Calculated properties

Task: estimate the LDA result for AlScIn2N4 [Pm].
Answer: calculated bandgap energy 0.99 eV

Task: estimate the GW (G0W0 from PBE) result for InYN2 [P3m1].
Answer: calculated bandgap energy 1.04 eV

Q: What does PBE give for ordered Ge0.375Si0.625 [R3m]?
A: The calculated bandgap energy is 0.59 eV.

Task: estimate the vdW-DF-C09 result for Al4CuRh [Cmmm] (at 10 GPa).
Answer: calculated bandgap energy 0.00 eV

Task: estimate the PBE result for Li6SiWTe8 [P-42m].
Answer: calculated bandgap energy 0.00 eV

Task: estimate the mBJ result for Al3In3Sb3PAs2 [Cm] (at 0.5 GPa).
Answer: calculated bandgap energy 0.65 eV

Task: estimate the LDA result for Zn3SiS [P3m1].
Answer: calculated bandgap energy 0.00 eV

Q: What does HSE06@PBE give for TaAlSr2O6 [P4/mmm] (at 8 GPa)?
A: The calculated bandgap energy is 2.89 eV.

Task: estimate the GW (G0W0 from PBE) result for SnTiS4 [P3m1].
Answer: calculated bandgap energy 1.23 eV

Task: estimate the PBE0 result for V4BiLiO12 [P-1].
Answer: calculated bandgap energy 3.41 eV

Task: estimate the PBE+SOC result for ordered Mg0.5Cd0.5 [P3m1] (+4.5% biaxial strain in the (0001) plane, other dimensions held).
Answer: calculated bandgap energy 0.00 eV

Q: What does PBE give for InAlN2 [P3m1]?
A: The calculated bandgap energy is 1.10 eV.
As measured, Al0.5In0.5N (alloy, wurtzite, P63mc) has an optical gap of 2.56 eV (film, sputtered on sapphire, degenerate n-type 10^20-10^21 cm-3, Burstein-Moss shifted).

Q: What does HSE06@PBE give for PbGeC2 [P-4m2] (+1% uniaxial strain along [110])?
A: The calculated bandgap energy is 1.09 eV.

Task: estimate the r2SCAN result for GaBP2 [R3m].
Answer: calculated bandgap energy 0.71 eV

Task: estimate the PBE result for Ni3PtGe2Si2 [Pm] (+1% uniaxial strain along [010], other dimensions held).
Answer: calculated bandgap energy 0.00 eV

Task: estimate the PBE result for MgCo5O6 [P3m1] (at 8 GPa).
Answer: calculated bandgap energy 0.00 eV

Task: estimate the HSE06 result for YGa2AlN4 [R3m].
Answer: calculated bandgap energy 1.90 eV

Q: What does r2SCAN give for Tl2PbC2 [P-3m1]?
A: The calculated bandgap energy is 0.00 eV.

Task: estimate the GW (G0W0 from PBE) result for marcasite-type FeSe2.
Answer: calculated bandgap energy 0.66 eV
Experiment gives it a band gap of 0.9 eV.

Q: What does r2SCAN give for SbNbP2Cl2 [P3m1]?
A: The calculated bandgap energy is 0.00 eV.

Q: What does r²SCAN+rVV10 give for PtHf2Se4Te2 [P3m1]?
A: The calculated bandgap energy is 0.00 eV.

Task: estimate the HSE06 result for Hg2CdSeTe2 [I-4m2] (on the lattice of Hg2ZnSeTe2).
Answer: calculated bandgap energy 0.39 eV

Q: What does PBEsol give for NaO3Cl [P21/m]?
A: The calculated bandgap energy is 5.08 eV.

Q: What does r²SCAN+rVV10 give for InAg [P-6m2] (-2% biaxial strain in the (11-20) plane)?
A: The calculated bandgap energy is 0.00 eV.